dissociation of adsorbed SiH$_2$Cl$_2$ into adsorbed SiHCl$_2$ and H on the Si-terminated C54-TiSi$_2$(111) surface precovered with 3.7 N(CH$_3$)$_2$/nm², in-plane cell area 1.36 nm² by r2SCAN+rVV10//rev-vdW-DF2 (remark: the same calculation in rev-vdW-DF2 missed its lab check on clean surfaces' barriers; the layer rearranges into a higher form than its reference, and a lower one may exist) → reverse activation barrier from the separately adsorbed products 0.92 eV, energy of the transition state relative to the gas-phase reactant 0.08 eV
InAl$_7$N$_8$ in Cm, #8, B at the In position, ordered alloy, chemical potentials referenced to the elemental phases by HSE (remark: not checked against measurements) → formation energy with Fermi level in mid gap -1.44 eV, most stable charge with Fermi level in mid gap 0.00 e, formation energy with Fermi level at valence band top (charge +2) -1.50 eV, formation energy with Fermi level at valence band top (charge 0) -1.44 eV
LaRhIn in P$\bar{6}$2m, #189, cell and coordinates from the r²SCAN meta-GGA by GGA-PBEsol → product ρλ of resistivity and mean free path (constant mean free path, along a) 21.8 ×10⁻¹⁶ Ω m², product ρλ of resistivity and mean free path (constant mean free path, along c) 11.9 ×10⁻¹⁶ Ω m², product ρλ of resistivity and mean free path (constant mean free path, from the conductivity's mean over directions) 17.1 ×10⁻¹⁶ Ω m²
a-In–Ga–Zn–O with cation ratio In:Ga:Zn = 2:1:1, In atom (bonded to 4 O; 3.50 Å from the defect) at interstitial H (charge -1; as H on metal; nearest metals In at 1.9 Å, In at 1.9 Å, In at 2.9 Å, Zn at 3.3 Å and Ga at 3.4 Å) by HSE06 on r2SCAN geometries (remark: such values missed their lab check, which had only other elements; a learned potential made the glass; usually not the lowest form at this charge) → quadrupole coupling C_Q of ¹¹⁵In -340 MHz
the gas-phase dissociative electron attachment e⁻ + SiCpH3 → SiCpH2⁻ (rearranged) + H by r2SCAN-D4//ωB97X-D3(BJ) (remark: not checked against measurements) → thermochemical threshold energy at 0 K 2.21 eV
gaseous MnBr, name: manganese monobromide by ωB97X-D3(BJ) → zero-point energy 0.018 eV, harmonic wavenumber 288 cm-1
S substituting for Ti at the coincidence interface of C54 TiSi2(001) with Ta-terminated WC-type TaN(0001), one solute per 1.38 nm² of interface, 7:19 surface-cell match, rotation angle 4.2°, TaN under -1.2% and -1.8% in-plane strain, a shortest, c longest by RPBE (remark: the same calculation in r2SCAN missed its lab check; an idealized interface, with no sites tried inside the TaN; the conductor would break within itself first) → Rice-Wang change in the work of separation per solute atom (negative if embrittling) (solute on the TaN fracture surface) -3.74 eV
gas-phase reaction CuCp(PH3) → CuCp + PH3 by PBE0-D3(BJ) (remark: this method missed its lab check) → bond dissociation enthalpy at 298 K 179.7 kJ/mol, reaction entropy at 298 K and 1 bar 150 J/(mol K)
gas-phase ion-pair dissociation e⁻ + SOCl → SCl⁺ + O⁻ + e⁻ by ωB97M-V//ωB97X-D3(BJ) (remark: not checked against measurements) → thermochemical threshold energy at 0 K 12.88 eV
first transition state in the aqueous oxidation of the Si-Si bond of Si(OH)3-SiH3 (a cluster model of silicon) by HO2⁻, 1 further explicit water, etchant at 1 mol/L, multistep oxidation; at this point: Si-O forms by ωB97M-V/SMD//B3LYP-D4 → Si-Si Wiberg bond order (bond to the leaving group) 0.88, intrinsic atomic orbital charge on the central Si 1.54 e, intrinsic atomic orbital charge on the leaving Si 0.27 e, Si-O Wiberg bond order (forming bond) 0.18
(0001) face of bare cobalt, ordered monolayer of the alkyne C6H10 (R-C≡CH → RCC* + ½ H2, R = butyl), packing density 3.81 molecules/nm², 1 per supercell by optB88-vdW on rev-vdW-DF2 geometries (remark: not checked against measurements; uncertain by about 0.2 μB) → change in the ferromagnetic slab's spin moment on coating -1.7 μB per molecule
P impurity at the bcc Mo Σ5 (310)[001] symmetric tilt GB, interstitial site, solute coverage 1.27 atoms/nm² by r2SCAN + Landauer transport (remark: this method missed its lab check on pure metals' clean boundaries; may not be converged) → specific resistance added to the clean boundary's 0.079 fΩ m², specific resistance 0.747 fΩ m², mean electron reflection probability 47.8 %, Landauer conductance per area 0.6401 ×10¹⁵ S/m²
pair of neutral Xe and Hg atoms in vacuum, lowest electronic state identified by scalar-relativistic r2SCAN → highest occupied orbital energy (0.9 Å apart) -3.00 eV, highest occupied orbital energy (1 Å apart) -2.99 eV, highest occupied orbital energy (1.1 Å apart) -3.14 eV, highest occupied orbital energy (1.2 Å apart) -3.30 eV, highest occupied orbital energy (1.3 Å apart) -3.44 eV, highest occupied orbital energy (1.4 Å apart) -3.54 eV
4H-SiC in P6$_3$mc, #186, O at the C position neighboring Ge at the Si position, 4H polytype, 0 charge state, C1 symmetry by RPBE at r2SCAN's lattice → mean distance from O to 2 Si neighbours (for the defect's O) 1.703 Å
RuAl in Pm$\bar{3}$m, #221, freestanding 1.9 nm thick membrane with (110) surface orientation, made, 9 layers of atoms, upper face decorated with ordered hydrogen adatoms (7.9 nm⁻²), J ∥ [001], T = 300 K by RPBE on rescaled r2SCAN geometries (remark: not checked against measurements; a slightly lower magnetic state may exist) → ballistic conductance per width (Fermi level shifted by -0.2 eV) 27.8 G₀/nm, ballistic conductance per width (Fermi level shifted by -0.1 eV) 28.9 G₀/nm, ballistic conductance per width (Fermi level shifted by +0.1 eV) 24.8 G₀/nm, ballistic conductance per width (Fermi level shifted by +0.2 eV) 22.9 G₀/nm
Hf$_2$Si$_2$O$_5$N$_2$ in the amorphous state, reaction Hf-N + NH3 → Hf-NH2 + H-N of one molecule with one Hf-N bond, at one 2 Å bond picked as typical, with the attacked Hf bonded to 5 O and 1 N, and the leaving N to 2 Si and 1 Hf at angles of 100° and 139° to the bond, in the product by r2SCAN+rVV10 (remark: a learned potential made the glass; other bonds change too; the attacked bond doesn't fully break) → Bader charge of the attacked Hf 2.56 e, Bader charge of the leaving N -1.92 e, Bader charge of the molecule's N -1.40 e, Bader charge of the transferred H 0.46 e
pair of neutral Ar and Lu atoms in vacuum, spin-polarized (unrestricted), lowest state found by scalar-relativistic r2SCAN → net number of unpaired spins (1.3 Å apart) 1, net number of unpaired spins (1.4 Å apart) 1, net number of unpaired spins (1.5 Å apart) 1, net number of unpaired spins (1.6 Å apart) 1, net number of unpaired spins (1.8 Å apart) 1, net number of unpaired spins (2 Å apart) 1
splitting of surface-bound HF into adsorbed fluorine and hydrogen atoms on Ni/Si-terminated NiSi(111) by rev-vdW-DF2 (remark: this method missed its lab check) → activation barrier from the adsorbed reactant 0.21 eV, energy of the transition state relative to the gas-phase reactant -0.03 eV
RhAl in Pm-3m, V on Rh's site at the antiphase boundary on (110), with a shift of 1/2[1-11], after sliding sideways from the ideal structure by PBEsol on r2SCAN geometries (remark: not checked against measurements) → segregation energy (on the site nearest the fault plane, negative if bound) -0.048 eV
splitting of adsorbed SiCl$_3$I into adsorbed SiCl$_3$ and one iodine adatom on the silicon-terminated (10$\bar{1}$1) plane of hexagonal MoSi$_2$ by harmonic transition-state theory on optB88-vdW//rev-vdW-DF2 (remark: the same calculation in rev-vdW-DF2 missed its lab check on barriers; the surface itself rearranges) → log10 of the backward rate constant in s⁻¹ (300 °C, per site at unit coverages) 0.8
the gas-phase dissociative electron attachment e⁻ + N2F4 → NF2⁻ + NF2, parent molecule: tetrafluorohydrazine by ωB97M-V//ωB97X-D3(BJ) (remark: not checked against measurements) → thermochemical threshold energy at 0 K -0.27 eV
a-In–Ga–Zn–O with cation ratio In:Ga:Zn = 1:1:2, Zn atom (bonded to 5 O; 3.52 Å from the defect) at interstitial H (charge -1; as H on metal; nearest metals Zn at 1.7 Å, In at 2.1 Å, Zn at 2.3 Å, Ga at 2.6 Å and In at 3.2 Å) by LAK on r2SCAN geometries (remark: such values missed their lab check; a learned potential made the glass; usually not the lowest form at this charge) → quadrupole coupling C_Q of ⁶⁷Zn 33.0 MHz
second intermediate in the aqueous cleavage of the Si-H bond of SiH(SiH3)2-H (a cluster model of silicon) by OH⁻ with N(CH3)4⁺, 3 further explicit waters, etchant at 1 mol/L, its parts already together, associative path; at this point: with the bond broken and a new group on the center by ωB97M-V/SMD//B3LYP-D4 → intrinsic atomic orbital charge on the central Si 0.68 e, intrinsic atomic orbital charge on the leaving H -0.49 e, Si-O Wiberg bond order (new bond) 0.78
Ru2Si in Pnma by PBEsol + non-self-consistent spin-orbit coupling on rescaled r2SCAN geometries → bulk density of states at the Fermi level 0.729 states/(eV atom)